Computed values

With DFT-r2SCAN, we obtain for neutral v_Al (next to 4 N) in Ga₄Al₄N₅As₃ [Cm, monoclinic] (32-atom supercell, referenced to the pure elements) (remark: doubtful: a label or description may not fit the structure that was computed) an E_form of 1.0 eV.
With MACE-MPA-0 (machine-learned potential), we obtain for neutral v_Y in D03 Mg₃Y [Fm3̄m, cubic] (32-site supercell, μ_Y at the Y-rich limit) an E_form of 0.5 eV.
With DFT (LDA), we obtain for neutral v_O (site 4 of 4) in Sc₂TaNbO₈ [P2, monoclinic] (24-atom supercell, referenced to the pure elements) (remark: doubtful: it includes the strain energy of another functional's geometry) an E_form of 7.5 eV.
Calculations on a neutral Cu vacancy in CaAu10Cu2 [P-1] (26-atom cell, from the pure elements) with DFT-HSE06 (remark: doubtful: it includes the strain energy of another functional's geometry) yield an E_form of 0.9 eV.